DFT results

HfPdRuGa (space group F-43m) was studied in DFT-PBEsol, where its lowest optical phonon at the zone centre (negative if imaginary) equals 151.6 cm⁻¹.
Nb₃CrC₂N₂ (space group P3m1, No. 156) was studied in PET-OMat-S (machine-learned potential), where its lowest optical phonon at the zone centre (negative if imaginary) equals 84.23 cm⁻¹.
ZrO₂ (space group P4₂/nmc, No. 137) was studied in DFT-PBEsol, where its lowest optical phonon at the zone centre (negative if imaginary) equals 117.4 cm⁻¹, its mean electronic relative permittivity equals 5.594, its long-wavelength refractive index (mean over directions) equals 2.365 and its birefringence (extraordinary less ordinary index) equals -0.128. Experimentally, it has an electronic permittivity of 4.9 (tetragonal, orientation average). Experimentally, ZrO2 (baddeleyite, P21/c) has a size of the birefringence of 0.07 (single crystal, at 589 nm). Experimentally, ZrO2 (tetragonal, P42/nmc) has a refractive index of 2.05 (film, visible region, approximate).
Within MACE-MPA-0 (machine-learned potential), TiFe3 (space group Pm-3m) is found to have a lowest optical phonon at the zone centre (negative if imaginary) of 162.2 cm⁻¹.
Within DFT-HSE06, Pd₃Al (space group P6₃/mmc, No. 194) is found to have a lowest optical phonon at the zone centre (negative if imaginary) of -87.27 cm⁻¹.
Within PET-OMAD-S (machine-learned potential), Mg₄La₂PtAg (space group Amm2, No. 38) is found to have a lowest optical phonon at the zone centre (negative if imaginary) of 17.56 cm⁻¹.
HfSi3C4 (space group Amm2) was studied in MACE-MPA-0 (machine-learned potential), where its lowest optical phonon at the zone centre (negative if imaginary) equals 95.04 cm⁻¹.
Co₄Pt₃Ni₃ (space group P3m1, No. 156) was studied in EAM (force field), where its lowest optical phonon at the zone centre (negative if imaginary) equals 29.24 cm⁻¹.
Within SevenNet-0 (machine-learned potential), MgCu₄P₂ (space group R-3m, No. 166) is found to have a lowest optical phonon at the zone centre (negative if imaginary) of 65.94 cm⁻¹.
Within GFN1-xTB (tight binding), SnSi₅ (space group R32, No. 155) is found to have a lowest optical phonon at the zone centre (negative if imaginary) of 57.11 cm⁻¹.
Li2NbVS4 (space group P-6m2) was studied in SevenNet-0 (machine-learned potential), where its lowest optical phonon at the zone centre (negative if imaginary) equals 44.96 cm⁻¹.
wurtzite CdO (uniaxially strained by +1% along [11-20]) was studied in AM05, where its lowest optical phonon at the zone centre (negative if imaginary) equals 65.22 cm⁻¹.
C4H3Cl2NS (space group P21/c) (at 3 GPa) was studied in PET-OMAD-S+D3(BJ) (machine-learned potential), where its lowest optical phonon at the zone centre (negative if imaginary) equals 31.27 cm⁻¹.
Within PET-OMat-S (machine-learned potential), Ta₃Nb₂MoC₆ (space group P3m1, No. 156) is found to have a lowest optical phonon at the zone centre (negative if imaginary) of 64.50 cm⁻¹.
Ta₅Pd (space group C2/m, No. 12) was studied in EAM (force field), where its lowest optical phonon at the zone centre (negative if imaginary) equals 71.11 cm⁻¹.
TaNbPd (space group P4/nmm, No. 129) was studied in PET-OMat-S (machine-learned potential), where its lowest optical phonon at the zone centre (negative if imaginary) equals 68.14 cm⁻¹.